Calculations on SrPd$_2$Al (space group P6$_3$/mmc, hexagonal) with DFT-PBEsol (remark: without LO-TO splitting) yield a highest-frequency Γ mode without LO–TO splitting of 301 1/cm. With PET-OMAD-S (machine-learned potential), we obtain for PdSnS (space group P2$_1$3, cubic) (remark: without LO-TO splitting) a highest-frequency Γ mode without LO–TO splitting of 281 1/cm. With PET-OMat-S (machine-learned potential), we obtain for MnAl3 (space group P42/mnm) (remark: without LO-TO splitting) a highest-frequency Γ mode without LO–TO splitting of 426 1/cm. Calculations on CaPb2Br6 (space group C2/m) with DFT (LDA) (remark: without LO-TO splitting) yield a highest-frequency Γ mode without LO–TO splitting of 232 1/cm. With DFT-PBEsol, we obtain for ordered Cd$_{0.4}$Zn$_{0.6}$S$_{0.8}$Se$_{0.2}$ (space group I-4m2, tetragonal) (remark: without LO-TO splitting) a highest-frequency Γ mode without LO–TO splitting of 314 1/cm. With PET-OMat-S (machine-learned potential), we obtain for SrPd$_4$Si$_4$ (space group I4/m, tetragonal) (remark: without LO-TO splitting) a highest-frequency Γ mode without LO–TO splitting of 380 1/cm. Calculations on Ba$_2$FeBiO$_6$ (space group Fm-3m, cubic) with MACE-MPA-0 (machine-learned potential) (remark: not the ground state; without LO-TO splitting) yield a highest-frequency Γ mode without LO–TO splitting of 614 1/cm. With DFT-PBEsol, we obtain for Ag7Cu (space group Cmmm) (remark: without LO-TO splitting) a highest-frequency Γ mode without LO–TO splitting of 185 1/cm. Calculations on SrRh2Bi2 (space group P21/m) with PET-OMAD-S (machine-learned potential) (remark: without LO-TO splitting) yield a highest-frequency Γ mode without LO–TO splitting of 183 1/cm. With DFT-PBEsol, we obtain for TaCoNi (space group I4mm, tetragonal) (remark: without LO-TO splitting) a highest-frequency Γ mode without LO–TO splitting of 250 1/cm. With DFT-PBEsol, we obtain for Rb$_2$PdSSe (space group Imm2, orthorhombic) (remark: without LO-TO splitting) a highest-frequency Γ mode without LO–TO splitting of 311 1/cm. Calculations on In$_2$AuCoSb$_2$ (space group R-3m, rhombohedral) with DFT-PBEsol (remark: without LO-TO splitting) yield a highest-frequency Γ mode without LO–TO splitting of 226 1/cm. With DFT-PBEsol, we obtain for ordered AgTe$_{0.5}$S$_{0.5}$ (space group Cmc2$_1$, orthorhombic) (remark: without LO-TO splitting) a highest-frequency Γ mode without LO–TO splitting of 269 1/cm. With DFT-PBEsol, we obtain for Au$_6$Ag$_5$In (space group Immm, orthorhombic) (remark: without LO-TO splitting) a highest-frequency Γ mode without LO–TO splitting of 160 1/cm. With DFT-PBEsol, we obtain for Pt$_7$Sn$_3$ (space group C2/m, monoclinic) (remark: without LO-TO splitting) a highest-frequency Γ mode without LO–TO splitting of 181 1/cm. Calculations on Au5Ag6Zn (space group Immm) with PET-OMat-S (machine-learned potential) (remark: without LO-TO splitting) yield a highest-frequency Γ mode without LO–TO splitting of 147 1/cm. Calculations on Au$_4$InSn$_2$ (space group Pbam, orthorhombic) with MACE-MPA-0 (machine-learned potential) (remark: doubtful: it relaxed to a cell whose proportions differ from the given one's by over 8%; without LO-TO splitting) yield a highest-frequency Γ mode without LO–TO splitting of 133 1/cm. With EAM (force field), we obtain for Co$_3$Pt$_4$Ni (space group I4/mmm, tetragonal) (remark: without LO-TO splitting) a highest-frequency Γ mode without LO–TO splitting of 245 1/cm. Calculations on GaAl4As2Sb3 (space group Cm) with MACE-MPA-0 (machine-learned potential) (remark: without LO-TO splitting) yield a highest-frequency Γ mode without LO–TO splitting of 315 1/cm. With DFT-PBEsol, we obtain for ordered Mg$_{0.2}$Hg$_{0.4}$Zn$_{0.4}$Se (space group I-4m2, tetragonal) (remark: without LO-TO splitting) a highest-frequency Γ mode without LO–TO splitting of 309 1/cm. Calculations on CaCoNiSi$_2$ (space group I-4m2, tetragonal) with PET-OMat-S (machine-learned potential) (remark: without LO-TO splitting) yield a highest-frequency Γ mode without LO–TO splitting of 360 1/cm. With PET-OMat-S (machine-learned potential), we obtain for Mg$_6$Y$_2$Zr (space group P6/mmm, hexagonal) (remark: without LO-TO splitting) a highest-frequency Γ mode without LO–TO splitting of 281 1/cm. With PET-OMat-S (machine-learned potential), we obtain for Ba$_3$In$_2$Ge$_4$ (space group C2/m, monoclinic) (remark: without LO-TO splitting) a highest-frequency Γ mode without LO–TO splitting of 177 1/cm. With PET-OMAD-S (machine-learned potential), we obtain for SrCu2SiS4 (space group I-42m) (remark: without LO-TO splitting) a highest-frequency Γ mode without LO–TO splitting of 515 1/cm.